Within LAK on r2SCAN geometries, an O atom (bonded to 2 In and 1 Ga; 3.82 Å from the defect) at interstitial H (charge -1; as H on metal; nearest metals In at 1.8 Å, In at 1.8 Å, Ga at 2.7 Å, Ga at 3.1 Å and In at 3.2 Å) in amorphous InGaZnO4 (remark: such values missed their lab check; a learned potential made the glass; usually not the lowest form at this charge) is found to have a ¹⁷O quadrupolar coupling constant C_Q of 3.48 MHz.